| Crystal | System | Theory | Remark | Result |
|---|---|---|---|---|
| Cl at a (101̄1)[12̄10] STGB in hcp Ru | occupying Ru lattice sites, 7.6 solutes per nm² | DFT (r2SCAN) | the solute changed the boundary's structure | minimum Cl-Ru distance 2.22 angstrom; d_min(Cl-Cl) 2.70 angstrom; chlorine solute charge by Bader partitioning -0.50 e; Δδn (normal expansion, relative to clean GB) -0.03 angstrom |
| symmetric Σ5 [001] tilt grain boundary on the (310) plane of CsCl-type RuAl containing Cl in place of Al | segregant areal density 3.55 nm^-2 | DFT (r2SCAN) | - | minimum Cl-Ru distance 2.38 angstrom; minimum Cl-Al distance 2.57 angstrom; chlorine solute charge by Bader partitioning -0.68 e; Δδn (normal expansion, relative to clean GB) 0.13 angstrom |